DFT results

Calculations on hexagonal Sb2Te with r²SCAN+rVV10 yield a formation energy of -0.07 eV per atom. With r2SCAN, we obtain for the Ti-Al compound TiAl5 (space group No. 182) a formation energy of -0.20 eV per atom.